Relaxed structures from a DFT study of W substituting for Ni at the coincidence interface of NiAl(110) with O-terminated α-quartz SiO2(0001)

They can include metastable forms and reference structures, such as a clean host or a free molecule. Learned potentials proposed many of the starting structures, and made any amorphous part.

A periodic cell (Al92Ni91O96Si40W), relaxed in r2SCAN with the first 54 atoms held:
320
Lattice="8.5906 0 0 0 20.2483 0 -0.2055 -1.1179 22.9978" pbc="T T T"
Al 0.323 1.729 0.011
Al 5.979 9.548 0.025
Al 0.394 13.598 -0.001
Ni 4.376 11.595 0.145
Ni 4.623 15.631 0.084
Ni 7.573 15.771 0.084
Al 6.074 5.73 0.183
Ni 1.766 19.882 0.2
Ni 4.412 19.917 0.238
Ni 7.407 20.069 0.189
Ni 7.306 3.6 0.286
Ni 2.131 4.267 0.263
Ni 1.568 7.398 0.301
Ni 7.726 11.599 0.334
Ni 4.506 3.777 0.377
Ni 7.671 7.635 0.387
Ni 3.167 9.546 0.438
Ni 1.755 11.624 0.533
O 2.204 10.683 20.132
Si 1.721 12.199 20.113
Si 6.151 -0.818 20.418
Si 1.805 7.101 20.401
Si 5.924 9.851 20.381
Si 6.051 14.707 20.443
Si 1.688 17.089 20.406
Si 5.831 4.633 20.533
Si 1.35 2.234 20.606
O 5.475 0.411 21.19
O 1.165 8.38 21.202
O 6.087 8.532 21.294
O 2.344 15.921 21.348
O 1.01 3.581 21.419
O 5.422 11.062 21.354
O 6.557 13.489 21.383
O 5.229 15.69 21.448
O 6.41 18.176 21.432
O 2.326 6.003 21.451
Al 2.36 9.73 21.535
O 0.728 17.831 21.503
O 6.87 3.853 21.569
O 1.46 12.817 21.64
O 1.416 0.973 21.668
O 4.889 5.296 21.715
Al -0.101 4.444 22.546
Al 3.287 5 22.596
Al 5.874 12.322 22.563
Al 5.809 16.915 22.613
Al 5.644 0.659 22.918
Al 0.334 8.46 22.94
Al 3.006 16.685 22.894
Al 0.069 16.781 22.876
Al 2.833 0.674 22.972
Al 2.891 12.56 22.989
Ni 1.487 14.754 22.977
Ni 4.7 13.751 1.829
Ni 4.662 17.805 1.832
Ni 7.373 17.827 1.766
Ni 7.425 13.752 1.931
Al 3.173 15.761 1.942
Ni 1.74 17.781 1.895
Ni 1.726 1.577 2.046
Ni 7.42 1.666 1.991
Al 0.366 3.679 2.018
Al 0.325 15.75 1.974
Al 6.063 15.777 1.977
Al 0.273 19.841 2.027
Al 6.001 19.882 2.05
Ni 4.565 1.628 2.054
Ni 4.497 5.691 2.064
Ni 7.558 5.675 2.066
Al 6.007 7.672 2.082
Al 3.199 7.757 2.06
Ni 7.479 9.683 2.056
Al 6.048 11.732 2.08
Ni 1.757 13.726 2.103
Al 3.124 19.832 2.112
Al 3.117 3.62 2.241
Al 6.003 3.689 2.193
Ni 1.765 5.724 2.18
Ni 4.72 9.734 2.192
Al 0.376 7.733 2.265
Ni 1.7 9.753 2.321
Al 0.284 11.746 2.325
Al 3.27 11.721 2.26
Al 0.273 17.804 3.888
Al 3.184 17.811 3.932
Al 0.286 1.645 4.049
Ni 1.751 15.787 3.966
Ni 4.625 15.817 3.967
Ni 7.449 15.792 4.025
Al 6.041 17.83 3.956
Ni 4.599 19.835 4.045
Ni 1.683 19.857 4.048
Ni 7.471 19.861 4.031
Al 3.144 1.629 4.102
Al 6.033 1.643 4.074
Ni 4.589 3.663 4.146
Ni 7.5 3.667 4.09
Al 0.317 5.696 4.14
Al 6.038 5.682 4.101
Ni 4.613 7.693 4.085
Ni 7.442 7.694 4.107
Al 0.3 13.793 4.131
Al 3.222 13.789 4.095
Al 6.032 13.792 4.068
Ni 1.686 3.672 4.155
Al 3.164 5.697 4.157
Ni 1.8 7.731 4.17
Al 0.287 9.747 4.219
Al 3.221 9.743 4.21
Al 6.064 9.738 4.167
Ni 4.662 11.777 4.248
Ni 7.429 11.793 4.236
Ni 1.775 11.764 4.26
Ni 7.534 17.837 5.939
Ni 1.692 17.874 5.864
Al 3.142 15.842 6.008
Ni 4.567 17.887 5.996
Al 3.134 19.914 6.04
Al 6.053 19.901 6.021
Ni 1.684 1.668 6.114
Ni 4.603 1.7 6.09
Ni 7.492 1.672 6.107
Al 3.123 3.692 6.138
Al 6.07 3.688 6.139
Ni 4.611 5.679 6.146
Ni 7.492 5.718 6.146
Al 6.032 7.715 6.134
Al 0.35 15.806 6.07
Al 6.029 15.833 6.062
Al 0.294 19.89 6.076
Al 0.309 3.709 6.177
Ni 1.72 5.741 6.177
Al 0.312 7.744 6.158
Al 3.202 7.73 6.159
Ni 4.638 9.744 6.244
Ni 7.464 9.749 6.177
Ni 1.748 9.77 6.22
Al 3.207 11.768 6.245
Ni 1.782 13.775 6.187
Ni 4.615 13.811 6.198
Ni 7.468 13.806 6.202
Al 0.299 11.785 6.266
Al 6.06 11.794 6.268
Al 6.107 17.936 7.893
Al 3.038 17.99 7.915
Ni 4.606 -0.322 7.986
Al 3.137 1.673 8.049
Al 0.356 17.86 7.988
Ni 7.488 -0.324 8.09
Al 6.059 1.65 8.07
Ni 4.548 3.696 8.095
Al 3.163 5.717 8.139
Al 6.083 5.706 8.108
Ni 1.787 7.749 8.133
Ni 7.445 7.743 8.129
Ni 7.552 15.842 8.066
Ni 1.667 -0.312 8.18
Al 0.297 1.693 8.155
Ni 7.547 3.713 8.207
Al 0.287 5.764 8.223
Ni 4.609 7.724 8.168
Al 0.292 9.748 8.205
Al 3.178 9.733 8.213
Al 6.086 9.749 8.188
Al 0.356 13.815 8.213
Ni 1.804 15.793 8.231
Ni 1.727 3.72 8.262
Ni 4.64 11.697 8.292
Ni 1.766 11.78 8.298
Al 3.204 13.688 8.283
Al 6.011 13.791 8.337
W 4.496 15.895 8.308
Ni 7.429 11.828 8.397
Ni 4.605 17.96 9.716
Ni 7.431 17.942 9.787
Ni 4.589 1.725 9.896
Ni 1.795 1.696 10.004
Ni 7.417 1.762 10.029
Al 5.982 3.692 10.038
Ni 1.772 5.706 10.024
Ni 4.663 5.765 9.965
Ni 4.679 9.687 10.043
Ni 6.074 15.913 10.022
Ni 1.794 17.878 10.012
Al 3.28 -0.31 10.133
Ni 7.412 5.652 10.148
Ni 0.32 7.671 10.066
Ni 1.701 9.746 10.076
Ni 7.465 9.653 10.107
Ni 7.543 13.892 10.08
Ni 5.97 -0.36 10.154
Al 6.097 7.714 10.239
Ni 1.794 13.745 10.188
Al 0.293 16.019 10.232
Al 0.121 -0.284 10.332
Al 3.132 7.727 10.432
Al 3.236 11.643 10.377
Al 0.323 11.807 10.369
Al 3.248 3.743 10.477
Al 0.398 3.659 10.627
Al 6.029 11.772 10.595
Al 3.535 16.163 11.015
O 4.52 12.402 11.644
O 7.62 11.314 11.716
Al 5.946 17.877 11.692
O 3.057 14.608 11.836
O -0.084 15.335 11.847
Al 5.611 1.143 11.927
Al 0.916 8.004 12.227
Al 1.304 18.398 12.227
O 0.203 -0.426 12.27
O 3.637 4.124 12.265
Al 5.244 5.371 12.293
O 7.052 5.566 12.317
O 2.743 7.949 12.31
O 0.637 4.171 12.351
O 4.348 17.173 12.433
Si 3.882 13.504 12.721
O 7.094 1.533 12.752
O 6.993 17.286 12.949
O 4.443 1.673 13.103
O 0.424 9.398 13.109
O 2.62 19.103 13.111
Si 8.326 5.165 13.208
O 4.958 6.817 13.175
Si 8.118 10.706 13.192
Si 8.045 16.12 13.167
Si 8.213 0.623 13.41
Si 4.001 3.128 13.506
O 5.058 14.274 13.538
Si 3.801 7.806 13.557
O 0.834 17.084 13.64
Si 3.842 18.216 13.591
O 0.605 6.587 13.711
O 2.929 12.658 13.751
O 0.374 11.927 13.85
O 5.13 19.158 13.877
O 0.78 1.574 13.999
O 5.281 4.135 13.952
O 4.398 9.242 14.007
O 6.771 10.384 14
O 7.525 15.053 14.271
O 7.561 -0.284 14.605
O 7.773 4.577 14.628
O 2.913 3.035 14.688
Si 1.729 12.116 14.721
O 2.964 7.164 14.783
Si 6.068 14.528 14.79
O 3.283 17.328 14.835
Si 5.693 9.613 14.902
Si 6.093 -0.697 15.137
Si 1.687 17.214 15.1
Si 1.733 2.044 15.201
Si 6.293 4.362 15.238
Si 1.437 6.903 15.177
O 2.018 10.699 15.462
O 6.289 8.262 15.578
O 6.215 13.119 15.551
O 5.502 15.65 15.809
O 1.358 15.841 15.809
O 5.418 0.536 15.923
O 2.283 0.698 15.89
O 0.918 8.263 15.877
O 1.475 13.211 15.879
O 1.186 18.498 15.916
O 5.801 5.665 16.04
O 6.206 3.053 16.141
O 1.399 5.609 16.12
O 5.279 10.652 16.056
O 6.152 18.251 16.06
O 0.967 2.94 16.314
Si 1.536 9.616 16.576
Si 6.054 7.125 16.701
Si 5.718 12.07 16.678
Si 1.761 -0.515 16.811
Si 1.514 14.551 16.755
Si 5.811 16.875 16.823
Si 5.69 1.749 16.945
Si 1.249 4.322 17.101
O 2.831 9.223 17.446
O 4.396 12.595 17.426
O 0.368 10.227 17.511
O 2.914 14.708 17.547
O 7.401 7.011 17.598
O 4.78 7.482 17.616
O 3.051 19.248 17.63
O 0.554 -0.015 17.742
O 4.304 2.121 17.693
O 6.934 11.901 17.703
O 0.237 14.575 17.743
O 7.161 16.6 17.656
O 4.504 17.058 17.764
O 6.84 1.323 17.971
O 2.61 4.165 17.996
O -0.085 4.599 17.986
Si 3.849 13.726 18.429
Si 3.876 8.53 18.454
Si 8.058 11.108 18.529
Si 8.195 15.804 18.583
Si 3.911 18.311 18.613
Si 8.099 0.692 18.741
Si 7.967 5.961 18.686
Si 3.629 3.133 18.753
O 5.125 14.399 19.15
O 0.85 16.707 19.079
O 4.818 9.605 19.199
O 5.209 19.074 19.155
O 0.357 12.251 19.261
O 0.658 6.573 19.42
O 0.216 1.922 19.512
O 4.861 3.879 19.502
O 3.063 7.683 19.574
O 7.337 10.183 19.639
O 2.895 13.132 19.564
O 6.753 5.646 19.702
O 7.601 -0.414 19.797
O 2.783 2.323 19.86
O 7.427 15.35 19.91
O 2.958 17.931 19.855

A periodic cell (Al92Ni91O96Si40W), relaxed in r2SCAN with the first 54 atoms held:
320
Lattice="8.5906 0 0 0 20.2483 0 -0.2055 -1.1179 22.9978" pbc="T T T"
Al 0.323 1.729 0.011
Al 5.979 9.548 0.025
Al 0.394 13.598 -0.001
Ni 4.376 11.595 0.145
Ni 4.623 15.631 0.084
Ni 7.573 15.771 0.084
Al 6.074 5.73 0.183
Ni 1.766 19.882 0.2
Ni 4.412 19.917 0.238
Ni 7.407 20.069 0.189
Ni 7.306 3.6 0.286
Ni 2.131 4.267 0.263
Ni 1.568 7.398 0.301
Ni 7.726 11.599 0.334
Ni 4.506 3.777 0.377
Ni 7.671 7.635 0.387
Ni 3.167 9.546 0.438
Ni 1.755 11.624 0.533
O 2.204 10.683 20.132
Si 1.721 12.199 20.113
Si 6.151 -0.818 20.418
Si 1.805 7.101 20.401
Si 5.924 9.851 20.381
Si 6.051 14.707 20.443
Si 1.688 17.089 20.406
Si 5.831 4.633 20.533
Si 1.35 2.234 20.606
O 5.475 0.411 21.19
O 1.165 8.38 21.202
O 6.087 8.532 21.294
O 2.344 15.921 21.348
O 1.01 3.581 21.419
O 5.422 11.062 21.354
O 6.557 13.489 21.383
O 5.229 15.69 21.448
O 6.41 18.176 21.432
O 2.326 6.003 21.451
Al 2.36 9.73 21.535
O 0.728 17.831 21.503
O 6.87 3.853 21.569
O 1.46 12.817 21.64
O 1.416 0.973 21.668
O 4.889 5.296 21.715
Al -0.101 4.444 22.546
Al 3.287 5 22.596
Al 5.874 12.322 22.563
Al 5.809 16.915 22.613
Al 5.644 0.659 22.918
Al 0.334 8.46 22.94
Al 3.006 16.685 22.894
Al 0.069 16.781 22.876
Al 2.833 0.674 22.972
Al 2.891 12.56 22.989
Ni 1.487 14.754 22.977
Ni 4.695 13.735 1.827
Ni 4.659 17.793 1.837
Ni 7.373 17.819 1.77
Ni 7.423 13.742 1.919
Al 3.172 15.751 1.94
Ni 1.734 17.773 1.903
Ni 7.418 1.649 2.002
Al 0.356 3.66 2.035
Al 0.324 15.743 1.967
Al 6.056 15.766 1.975
Al 0.267 19.828 2.044
Ni 1.717 1.567 2.063
Ni 4.564 1.614 2.075
Ni 4.493 5.676 2.069
Ni 7.545 5.659 2.074
Al 3.193 7.737 2.056
Al 6.002 7.653 2.083
Ni 7.477 9.665 2.05
Al 6.046 11.715 2.06
Ni 1.752 13.714 2.092
Al 3.121 19.821 2.122
Al 5.999 19.869 2.059
Al 6 3.665 2.205
Ni 1.76 5.704 2.185
Ni 4.717 9.715 2.181
Al 3.264 11.695 2.245
Al 3.112 3.599 2.251
Al 0.368 7.701 2.265
Ni 1.688 9.725 2.302
Al 0.28 11.725 2.313
Al 0.266 17.781 3.917
Al 3.18 17.783 3.938
Al 6.031 13.76 4.043
Ni 1.745 15.761 3.951
Ni 4.618 15.781 3.978
Ni 7.452 15.767 3.996
Al 6.033 17.8 3.959
Al 0.271 1.606 4.088
Al 3.134 1.592 4.134
Al 6.03 1.608 4.109
Ni 7.486 3.635 4.123
Al 6.025 5.647 4.115
Al 0.305 5.656 4.149
Ni 4.594 7.663 4.081
Ni 7.434 7.663 4.103
Al 6.053 9.699 4.144
Al 0.29 13.762 4.106
Al 3.21 13.759 4.071
Ni 1.68 19.824 4.076
Ni 4.594 19.815 4.062
Ni 7.453 19.823 4.06
Ni 1.673 3.623 4.175
Ni 4.583 3.621 4.168
Al 3.155 5.652 4.169
Ni 1.792 7.688 4.17
Al 0.292 9.707 4.198
Al 3.2 9.705 4.192
Ni 1.765 11.726 4.229
Ni 4.659 11.731 4.197
Ni 7.418 11.753 4.208
Ni 1.717 17.809 5.887
Al 0.348 15.765 6.038
Al 3.132 15.776 6.027
Al 6.028 15.779 6.039
Ni 4.56 17.82 5.992
Ni 7.486 17.778 5.977
Ni 4.595 1.632 6.14
Al 6.01 7.663 6.121
Ni 7.465 9.691 6.116
Ni 1.762 13.736 6.142
Ni 4.598 13.773 6.131
Al 0.285 19.827 6.108
Al 3.129 19.843 6.079
Al 6.026 19.83 6.074
Ni 1.671 1.602 6.175
Ni 7.474 1.604 6.175
Al 0.291 3.646 6.213
Al 3.11 3.629 6.167
Al 6.056 3.623 6.179
Ni 4.588 5.623 6.158
Ni 1.703 5.684 6.183
Ni 7.478 5.678 6.163
Al 0.3 7.692 6.165
Al 3.175 7.68 6.173
Ni 1.733 9.723 6.224
Ni 4.609 9.706 6.197
Al 0.291 11.737 6.23
Al 3.19 11.735 6.199
Al 6.047 11.757 6.229
Ni 7.464 13.759 6.178
Al 6.026 17.78 7.947
Ni 4.479 15.823 8.019
Ni 7.584 15.783 8.025
Al 0.346 17.799 7.954
Al 3.074 17.824 7.957
Al 3.139 1.597 8.103
Al 6.027 1.55 8.143
Ni 4.519 3.618 8.146
Al 6.065 5.621 8.114
Al 3.124 5.656 8.15
Ni 7.386 7.68 8.12
Al 6.073 9.719 8.087
Ni 4.546 19.808 8.054
Ni 7.457 19.814 8.126
Ni 1.71 -0.392 8.22
Al 0.275 1.595 8.233
Al 0.266 5.717 8.232
Ni 1.756 7.71 8.194
Ni 4.591 7.66 8.164
Al 0.256 9.71 8.185
Al 3.205 9.692 8.205
Ni 4.598 11.723 8.235
Al 3.216 13.749 8.195
Al 0.36 13.762 8.154
Al 5.963 13.869 8.194
Ni 1.706 3.637 8.298
Ni 7.543 3.626 8.269
Ni 1.785 11.74 8.258
Ni 7.43 11.794 8.348
Ni 1.776 15.74 8.283
Ni 6.054 15.852 9.848
Ni 4.557 17.782 9.751
Ni 7.449 17.846 9.784
Ni 4.551 1.583 9.994
Ni 1.733 5.669 10.038
Ni 4.629 5.651 9.957
Ni 1.734 9.724 10.026
Ni 4.821 9.697 10.042
Ni 7.456 13.845 9.963
Ni 1.667 17.846 9.955
Ni 1.825 1.589 10.054
Ni 7.361 1.641 10.12
Al 5.959 3.591 10.071
Ni 0.191 7.732 10.13
Ni 1.786 13.761 10.097
Ni 7.414 5.555 10.15
Al 6.002 7.541 10.245
Ni 5.92 19.747 10.174
Al 0.111 -0.376 10.35
Al 3.182 11.619 10.344
Al 5.807 12.076 10.338
Al 0.227 15.9 10.315
Al 3.29 -0.491 10.436
Al 3.146 7.688 10.381
W 7.398 9.684 10.355
Al 0.356 11.918 10.362
Al 3.277 15.874 10.368
Al 3.226 3.657 10.505
Al 0.384 3.571 10.614
O 4.441 12.426 11.59
O 3.103 14.634 11.691
Al 5.996 17.537 11.659
O 8.072 11.035 11.753
O 0.177 15.382 12.018
Al 5.545 0.899 12.089
O 2.802 7.903 12.245
Al 1.36 18.387 12.187
O 0.306 -0.409 12.318
O 3.629 4.136 12.277
O 0.658 4.171 12.316
Al 5.262 5.358 12.291
O 7.073 5.55 12.303
Al 0.971 7.99 12.271
O 2.908 19.222 12.553
O 7.096 1.462 12.684
Si 3.89 13.579 12.661
O 4.605 17.186 12.686
O 7.226 17.42 12.892
O 4.429 1.706 13.147
Si 8.354 5.161 13.19
O 4.996 6.806 13.178
Si 8.196 16.218 13.237
O 0.717 9.327 13.346
Si 8.363 10.602 13.317
Si 8.274 0.664 13.398
Si 4.021 18.443 13.445
Si 4.006 3.164 13.528
Si 3.848 7.824 13.514
O 5.117 14.302 13.464
O 0.639 6.581 13.704
O 2.957 12.765 13.745
O 0.985 17.254 13.69
O 5.242 19.518 13.739
O 0.797 1.695 13.944
O 4.47 9.263 13.928
O 5.302 4.155 13.952
O 6.924 10.279 13.954
O 0.444 11.925 13.958
O 7.548 15.218 14.342
O 7.802 4.575 14.613
O 7.661 -0.169 14.668
O 2.932 3.082 14.726
O 2.981 7.237 14.749
Si 5.752 9.637 14.846
Si 1.821 12.183 14.773
Si 6.076 14.617 14.75
O 3.296 17.939 14.809
Si 6.163 -0.589 15.101
Si 1.821 17.385 15.141
Si 1.733 2.09 15.192
Si 6.322 4.384 15.233
Si 1.468 6.946 15.173
O 2.118 10.769 15.527
O 6.262 13.218 15.529
O 6.275 8.3 15.602
O 1.739 15.902 15.689
O 2.218 0.684 15.82
O 5.424 15.699 15.77
O 0.954 8.287 15.917
O 5.328 10.75 15.926
O 1.558 13.291 15.911
O 6.139 18.255 15.855
O 5.466 0.552 15.994
O 5.842 5.69 16.032
O 6.232 3.074 16.137
O 1.438 5.64 16.104
O 1.152 18.469 16.113
O 0.984 2.968 16.33
Si 1.571 9.656 16.591
Si 5.744 12.143 16.62
Si 6.054 7.149 16.709
Si 1.595 14.67 16.723
Si 5.746 16.96 16.738
Si 1.704 -0.438 16.864
Si 5.672 1.81 16.973
Si 1.25 4.366 17.096
O 4.407 12.658 17.362
O 2.85 9.246 17.473
O 0.379 10.267 17.499
O 4.249 2.197 17.635
O 7.39 7.06 17.623
O 4.764 7.464 17.616
O 0.213 14.796 17.55
O 4.398 17.225 17.602
O 0.454 0.125 17.69
O 6.933 11.928 17.674
O 2.901 14.766 17.662
O 7.043 16.719 17.675
O 2.976 -0.8 17.772
O -0.106 4.642 17.943
O 2.584 4.225 18.033
O 6.747 1.428 18.092
Si 3.857 13.724 18.437
Si 3.881 8.523 18.463
Si 8.055 11.142 18.514
Si 8.14 15.904 18.531
Si 3.871 18.394 18.601
Si 7.957 5.986 18.684
Si 8.039 0.759 18.768
Si 3.604 3.17 18.75
O 0.8 16.768 19.088
O 4.83 9.596 19.196
O 0.368 12.288 19.238
O 5.124 14.399 19.156
O 5.212 19.067 19.154
O 0.657 6.572 19.423
O 0.184 1.96 19.543
O 4.853 3.881 19.506
O 3.067 7.68 19.582
O 7.33 10.22 19.628
O 2.936 13.082 19.571
O 6.749 5.646 19.698
O 7.596 -0.401 19.79
O 2.77 2.321 19.838
O 7.419 15.323 19.841
O 2.967 17.903 19.839

A periodic cell (Al92Ni91O96Si40W), relaxed in r2SCAN with the first 54 atoms held:
320
Lattice="8.5906 0 0 0 20.2483 0 -0.2055 -1.1179 22.9978" pbc="T T T"
Al 0.323 1.729 0.011
Al 5.979 9.548 0.025
Al 0.394 13.598 -0.001
Ni 4.376 11.595 0.145
Ni 4.623 15.631 0.084
Ni 7.573 15.771 0.084
Al 6.074 5.73 0.183
Ni 1.766 19.882 0.2
Ni 4.412 19.917 0.238
Ni 7.407 20.069 0.189
Ni 7.306 3.6 0.286
Ni 2.131 4.267 0.263
Ni 1.568 7.398 0.301
Ni 7.726 11.599 0.334
Ni 4.506 3.777 0.377
Ni 7.671 7.635 0.387
Ni 3.167 9.546 0.438
Ni 1.755 11.624 0.533
O 2.204 10.683 20.132
Si 1.721 12.199 20.113
Si 6.151 -0.818 20.418
Si 1.805 7.101 20.401
Si 5.924 9.851 20.381
Si 6.051 14.707 20.443
Si 1.688 17.089 20.406
Si 5.831 4.633 20.533
Si 1.35 2.234 20.606
O 5.475 0.411 21.19
O 1.165 8.38 21.202
O 6.087 8.532 21.294
O 2.344 15.921 21.348
O 1.01 3.581 21.419
O 5.422 11.062 21.354
O 6.557 13.489 21.383
O 5.229 15.69 21.448
O 6.41 18.176 21.432
O 2.326 6.003 21.451
Al 2.36 9.73 21.535
O 0.728 17.831 21.503
O 6.87 3.853 21.569
O 1.46 12.817 21.64
O 1.416 0.973 21.668
O 4.889 5.296 21.715
Al -0.101 4.444 22.546
Al 3.287 5 22.596
Al 5.874 12.322 22.563
Al 5.809 16.915 22.613
Al 5.644 0.659 22.918
Al 0.334 8.46 22.94
Al 3.006 16.685 22.894
Al 0.069 16.781 22.876
Al 2.833 0.674 22.972
Al 2.891 12.56 22.989
Ni 1.487 14.754 22.977
Ni 4.694 13.72 1.828
Ni 4.66 17.779 1.839
Ni 7.372 17.799 1.767
Ni 7.426 13.723 1.916
Al 3.172 15.732 1.941
Ni 1.731 17.757 1.901
Ni 1.718 1.537 2.046
Ni 7.418 1.638 1.99
Al 0.361 3.646 2.022
Al 3.2 7.721 2.05
Ni 7.481 9.653 2.048
Al 0.326 15.72 1.968
Al 6.057 15.744 1.976
Al 0.262 19.803 2.039
Ni 4.562 1.595 2.052
Ni 7.545 5.64 2.074
Ni 4.499 5.661 2.075
Al 6.011 7.636 2.089
Al 6.046 11.697 2.061
Ni 1.757 13.694 2.097
Al 3.122 19.79 2.114
Al 6.002 19.845 2.053
Al 3.11 3.578 2.234
Al 5.998 3.648 2.193
Ni 1.766 5.69 2.188
Ni 4.726 9.694 2.179
Al 3.268 11.668 2.245
Al 0.366 7.676 2.269
Ni 1.684 9.701 2.3
Al 0.284 11.701 2.314
Al 0.262 17.739 3.917
Al 3.182 17.739 3.938
Al 6.033 13.72 4.043
Ni 1.748 15.72 3.956
Ni 4.619 15.739 3.981
Ni 7.454 15.722 3.999
Al 6.035 17.757 3.96
Ni 4.594 19.768 4.044
Al 3.128 1.546 4.098
Al 0.276 1.563 4.057
Al 6.026 1.566 4.072
Ni 1.68 3.585 4.145
Ni 4.572 3.585 4.138
Ni 7.493 3.598 4.087
Al 6.025 5.607 4.125
Ni 4.604 7.626 4.08
Ni 7.438 7.607 4.117
Al 6.068 9.654 4.142
Al 0.297 13.721 4.109
Al 3.217 13.717 4.078
Ni 1.68 19.772 4.055
Ni 7.451 19.784 4.057
Al 0.315 5.617 4.153
Al 3.159 5.617 4.174
Ni 1.802 7.652 4.165
Al 0.289 9.666 4.204
Al 3.213 9.665 4.184
Ni 1.777 11.686 4.229
Ni 4.667 11.686 4.203
Ni 7.421 11.71 4.208
Ni 1.716 17.752 5.883
Al 0.352 15.704 6.042
Al 3.133 15.711 6.033
Al 6.034 15.717 6.047
Ni 4.566 17.745 5.999
Ni 7.481 17.724 5.986
Ni 1.683 1.539 6.124
Ni 4.577 1.546 6.065
Ni 7.463 1.531 6.101
Al 3.125 3.573 6.136
Al 6.024 3.568 6.116
Al 0.311 7.628 6.149
Al 6.031 7.596 6.135
Ni 7.452 9.649 6.14
Al 0.286 19.764 6.088
Al 3.13 19.769 6.058
Al 6.018 19.754 6.054
Al 0.297 3.58 6.16
Ni 1.72 5.626 6.209
Ni 4.578 5.576 6.192
Ni 7.488 5.593 6.183
Al 3.198 7.622 6.158
Ni 4.652 9.636 6.184
Ni 1.754 9.664 6.199
Al 0.29 11.68 6.223
Al 3.22 11.673 6.203
Al 6.056 11.699 6.237
Ni 1.769 13.66 6.154
Ni 4.618 13.707 6.152
Ni 7.461 13.707 6.167
Al 0.35 17.729 7.948
Al 5.987 1.477 8.035
Ni 4.485 15.742 8.026
Ni 7.591 15.715 8.03
Al 3.072 17.743 7.955
Al 6.028 17.709 7.968
Ni 4.541 19.724 8.046
Al 0.272 1.506 8.14
Al 3.148 1.529 8.053
Ni 7.44 3.526 8.107
Ni 4.528 3.563 8.132
Al 6.066 5.574 8.144
Ni 1.791 7.647 8.127
Ni 7.455 7.604 8.11
Al 0.265 9.648 8.13
Al 6.084 9.637 8.146
Al 0.362 13.675 8.148
Ni 7.445 19.739 8.105
Ni 1.737 3.585 8.197
Al 3.098 5.589 8.238
Ni 4.609 7.592 8.159
Al 3.234 9.636 8.151
Ni 1.798 11.677 8.217
Al 3.218 13.675 8.194
Al 5.967 13.784 8.24
Ni 1.717 19.774 8.186
Al 0.285 5.602 8.287
Ni 4.647 11.659 8.26
Ni 1.774 15.658 8.287
Ni 7.391 11.721 8.37
Ni 6.077 15.792 9.847
Ni 4.537 17.691 9.759
Ni 7.485 17.769 9.792
Ni 4.58 1.475 9.947
Ni 1.703 9.701 9.937
Ni 7.512 13.777 9.938
Ni 1.842 1.453 9.981
Ni 7.26 1.49 9.985
Ni 4.632 5.642 10.012
Ni 7.505 9.535 10.05
Ni 4.72 9.615 10.008
Ni 1.661 17.776 9.957
Al 0.242 3.33 10.128
Al 5.966 3.51 10.051
Ni 0.359 7.494 10.096
Ni 1.783 13.608 10.09
Al 6.108 7.606 10.206
Ni 5.917 19.643 10.175
Al 0.103 -0.433 10.338
Ni 7.363 5.475 10.256
Al 3.255 11.574 10.337
Al 0.307 11.687 10.345
Al 0.25 15.809 10.332
Al 3.279 15.765 10.339
Al 3.252 3.464 10.437
Al 3.181 7.682 10.399
Al 3.3 19.67 10.464
Al 6.058 11.669 10.617
W 1.52 5.496 10.743
O 4.557 12.313 11.629
O 3.16 14.511 11.642
Al 5.998 17.474 11.656
O 7.61 11.493 11.784
Al 1.086 8.697 11.932
O 0.217 15.323 12.048
Al 5.563 0.868 12.073
O 3.668 4.051 12.204
Al 1.352 18.365 12.185
O 0.327 -0.409 12.324
Al 5.258 5.375 12.33
O 2.753 8.078 12.284
O 7.055 5.615 12.401
O 1.029 5.078 12.536
O 2.935 19.183 12.503
Si 3.942 13.49 12.649
O 7.084 1.441 12.71
O 4.625 17.144 12.715
O 7.251 17.375 12.867
O 4.431 1.66 13.134
O 4.815 6.768 13.231
O 0.475 9.656 13.193
Si 8.215 16.178 13.244
Si 8.092 10.916 13.27
Si 8.281 0.666 13.402
Si 8.304 5.507 13.402
Si 4.042 18.425 13.432
Si 4.022 3.125 13.501
O 5.13 14.253 13.475
Si 3.731 7.849 13.588
O 2.932 12.724 13.696
O 0.992 17.244 13.689
O 5.263 19.501 13.721
O 0.784 1.736 13.933
O 5.298 4.136 13.934
O 4.411 9.256 14.032
O 6.748 10.48 14.022
O 0.331 12.126 13.969
O 0.216 6.849 14.178
O 7.55 15.198 14.356
O 7.81 4.49 14.589
O 7.681 -0.178 14.675
O 2.937 3.088 14.688
Si 1.76 12.245 14.736
O 2.801 7.301 14.779
Si 6.08 14.589 14.766
O 3.292 17.972 14.798
Si 5.692 9.675 14.924
Si 6.177 -0.595 15.091
Si 1.821 17.416 15.14
Si 1.723 2.133 15.185
Si 6.325 4.366 15.217
Si 1.323 7.074 15.355
O 2.047 10.828 15.482
O 6.306 8.335 15.602
O 6.253 13.19 15.55
O 1.74 15.95 15.719
O 2.202 0.727 15.822
O 5.426 15.684 15.776
O 6.144 18.244 15.838
O 1.606 13.353 15.895
O 5.472 0.545 15.983
O 5.866 5.709 15.976
O 6.202 3.077 16.145
O 0.909 8.427 16.11
O 5.285 10.726 16.075
O 1.148 18.511 16.094
O 1.002 3.034 16.319
O 1.426 5.751 16.282
Si 6.054 7.163 16.682
Si 1.572 9.799 16.653
Si 5.704 12.161 16.675
Si 1.591 14.709 16.737
Si 5.743 16.958 16.732
Si 1.704 -0.407 16.859
Si 5.662 1.801 16.972
Si 1.245 4.401 17.152
O 4.352 12.722 17.345
O 2.881 9.393 17.497
O 0.402 10.461 17.543
O 0.192 14.806 17.539
O 4.239 2.18 17.641
O 7.368 7.043 17.625
O 4.737 7.5 17.555
O 4.392 17.239 17.585
O 0.456 0.14 17.695
O 2.865 14.821 17.717
O 7.031 16.729 17.685
O 2.978 -0.785 17.761
O 6.863 12.011 17.774
O -0.127 4.614 18.001
O 6.742 1.425 18.089
O 2.58 4.214 18.081
Si 3.872 8.552 18.439
Si 3.832 13.764 18.452
Si 8.131 15.909 18.532
Si 8.021 11.231 18.57
Si 3.867 18.403 18.592
Si 7.941 5.984 18.699
Si 8.034 0.765 18.771
Si 3.608 3.152 18.765
O 0.793 16.769 19.091
O 4.843 9.585 19.2
O 5.115 14.416 19.161
O 5.209 19.068 19.155
O 0.332 12.359 19.316
O 0.636 6.572 19.445
O 0.18 1.965 19.548
O 4.864 3.858 19.513
O 3.039 7.687 19.535
O 7.335 10.238 19.647
O 2.936 13.082 19.58
O 6.725 5.671 19.711
O 7.595 -0.399 19.79
O 7.417 15.325 19.844
O 2.961 17.906 19.828
O 2.779 2.299 19.855
